Compound, Space group, Method, Volume [Å³ per atom]
GaBiO4, No. 65, DFT-r2SCAN, 12